Calculated properties

We ran ωB97M-V//PBE0-D3(BJ) on the gas-phase reaction Nb(OEt)5 + H2 → NbH(OEt)4 + EtOH (remark: not checked against measurements) and found that its enthalpy of reaction at 298 K is 111.9 kJ/mol, its ΔG (298 K, 1 bar) is 94 kJ/mol, its ΔG (500 K, 1 bar) is 81 kJ/mol and its ΔG (700 K, 1 bar) is 68 kJ/mol.

When the gas-phase reaction Ir(acac)3 → Ir(acac)2 + acac (acac: acetylacetonate) is calculated with r2SCAN+rVV10//PBE0-D3(BJ) (remark: not checked against measurements), the enthalpy of reaction at 298 K is 315.6 kJ/mol.

When the gas-phase reaction Te(NEt2)2 + NH3 → Te(NH2)(NEt2) + HNEt2 is calculated with PBE0-D3(BJ) (remark: not checked against measurements), the enthalpy of reaction at 298 K is 5.6 kJ/mol and the ΔS(298 K, 1 bar) for the reaction is 40 J/(mol K).

We ran ωB97M-V//ωB97X-D3(BJ) on the vapor-phase oxidative addition (OA) step Co(CO)$_2$(NO) + SiH$_2$Cl$_2$ → CoH(SiHCl$_2$)(CO)$_2$(NO) (remark: this method missed its lab check on transition metals' reaction enthalpies; spin-contaminated; the bond is only partly broken in the product) and found that its ΔH$_{rxn}$ at 298 K is -45.8 kJ/mol, its reaction Gibbs energy Δ$_r$G at 100 °C and 1 bar is 21.4 kJ/mol, its reaction Gibbs energy Δ$_r$G at 200 °C and 1 bar is 40.3 kJ/mol, its reaction Gibbs energy Δ$_r$G at 300 °C and 1 bar is 59.2 kJ/mol and its reaction Gibbs energy Δ$_r$G at 400 °C and 1 bar is 78.1 kJ/mol.